Computed values

HSE06@PBE run on tetragonal MgF2, (001) facet, t_film = 4.5 Å finished: ionization potential (IP) = 9.4 eV
PBE run on rhombohedral TiCrC2 in R-3m, rhombohedral, (11-20) facet, t_film = 8.8 Å (remark: doubtful) finished: DOS near EF (about ±0.2 eV) = 0.445 states/eV per atom